reaction RuH2(PF3)4(g) + 1/8 chd(g) → Ru(s) + 4 PF3(g) + 3/4 CH4(g), chd: 1,3-cyclohexadiene by RPBE//rev-vdW-DF2 (remark: this method missed its lab check, putting depositions too far uphill) → reaction energy without zero-point or thermal corrections 0.76 eV, ΔG_rxn (200 °C, each gas at 1 bar) -2.09 eV, ΔG_rxn (300 °C, each gas at 1 bar) -2.65 eV, ΔG_rxn (400 °C, each gas at 1 bar) -3.19 eV